Simulation summary

Task: estimate the r2SCAN result for Sc2In [P-62m, No. 189].
Answer: interband ε2 (3 eV) 9.1 and interband ε2 (5 eV) 5.8